{"formula": "adsorbate-free W(110)", "case": "one impact of a neutral 15 eV Ar atom, incident along the normal, on a line that passes 0.87 Å from W at the top and 0.84 Å from W 2.1 Å below the top, slab at 0 K", "xc": "r2SCAN molecular dynamics", "remark": "not checked against measurements; one trajectory, not a mean", "number of substrate bonds left broken": 0.00}
{"formula": "adsorbate-free Pt(111)", "case": "one impact of a neutral 6.8 eV Xe atom, target at 0 K, bombarded at 45° to the normal, line of incidence 0.97 and 1.34 Å from two Pt atoms in the top surface plane", "xc": "r2SCAN molecular dynamics", "remark": "not checked against measurements; one trajectory, not a mean", "number of substrate bonds left broken": 0.00}